According to rev-vdW-DF2, NbMo3S2Se6 (P-6m2, no. 187) has a density of 6.305 g/cm³, a mean distance to the nearest neighbour of 2.515 Å, a lattice constant a of 3.302 Å, a lattice constant c of 25.62 Å and a mean distance from the Mo site to its 6 nearest neighbours of 2.506 Å.
According to rVV10, RuOCl2 (Immm, no. 71) (at 4 gigapascals) has a density of states within about 0.2 eV of the Fermi level of 0.261 states/eV per atom and a mean Fermi velocity of 6.815 10⁵ m/s.
At the DFT (PBEsol) level, CsBH2F2 (P1, no. 1) shows a bulk modulus of 13 GPa.
According to DFT (PBEsol), MnFeGe (P63/mmc) (at 3 GPa) has a change in volume of -1.412 %.
At the r2SCAN meta-GGA level, Ba2Pt2Pd2P3 (barium platinum palladium phosphide) (I-4m2, no. 119) shows a lattice constant a of 4.330 Å, a lattice constant c of 19.52 Å, a density of 8.806 g/cm³ and a mean distance to the nearest neighbour of 2.627 Å.
At the PBEsol+U level, Ca2HfTiO6 (calcium hafnium titanium oxide) (I4/m, no. 87) (+2.4% strain along [100], no Poisson relaxation) shows an energy relative to the unstrained cell of 5.611 meV/atom and a uniaxial stress, positive in tension of 6.077 GPa.
At the r2SCAN meta-GGA level, Cs2AuAs (cesium gold arsenide) (Cmcm, no. 63) shows a mean electron effective mass of 0.42 electron masses.
According to DFT (PBEsol), ZrGeO4 (I41/a) (-0.5% biaxial strain in the (001) plane) (remark: doubtful) has a hole mass (harmonic mean over directions) of 1.447 m_e.
According to DFT (PBEsol), CrPd4Au3 (I4/mmm) (spins ferromagnetic) has a volume of 15 Å³ per atom.
At the DFT (PBEsol) level, Zr4TaN4 (zirconium tantalum nitride) (I4/m, no. 87) shows a density of states within about 0.2 eV of the Fermi level of 0.311 states/eV per atom.
According to DFT (PBEsol), MgHg2ZnSe4 (R3m) (remark: without LO-TO splitting) has a highest zone-center phonon frequency of 290 cm⁻¹.
According to HSE12s, C4OS5 (Pc, no. 7) has a mean electron effective mass of 1.46 electron masses.
At the r2SCAN meta-GGA level, Zr5B4 (R-3m) (on the lattice of Zr5C4) shows a density of states within about 0.2 eV of the Fermi level of 0.589 states/eV per atom.
At the DFT-LDA level, tungsten thiotetrabromide (P-1, no. 2) shows a mean electron effective mass of 2.68 electron masses.
At the PET-MAD-S 1.6 (machine-learned potential) level, Ag2HgSiSe2Te2 (Cm, no. 8) (Cm atomic arrangement with 58% mixed pairs) shows a bulk modulus of 44 GPa.
At the DFT-LDA level, Mg2SnZnO4 (magnesium tin zinc oxide) (P2/m, no. 10) shows a calculated smallest direct gap of 1.222 eV.
According to r2SCAN meta-GGA, the Sc-Ag-Zn compound Sc3AgZn2 (P-3m1, no. 164) has a volume of 19 Å³ per atom.
According to HSE06 hybrid DFT, Cs3RbK2Sb2 (cesium rubidium potassium antimonide) (P3m1, no. 156) has a volume of 50 Å³ per atom.
According to DFT (PBEsol), Ta2Pd2GeSi (Pmc21) has a density of states within about 0.4 eV of the Fermi level of 0.525 states/eV per atom.
According to DFT (PBEsol), Ni5PbAs (P4/mmm) has a bulk modulus of 173 GPa.
At the r2SCAN+D3(BJ) level, ZrSeTe (Cm, no. 8) shows a volume of 28 Å³ per atom.
At the HSE06 hybrid DFT level, gadolinium ditelluride (P4/nmm, no. 129) (uniaxial strain ε = -1% along [001]) shows a net magnetic moment of 2.3 μB per atom.
According to DD-r2SCANH, Li4Sr4Bi3Sb (lithium strontium bismuth antimonide) (I4mm, no. 107) (uniaxial strain ε = +1.5% along [100]) has a calculated band gap of 1.5 eV.
At the r2SCAN+D3(BJ) level, MoSSe (Cm, no. 8) shows a formation energy of -0.9 eV per atom.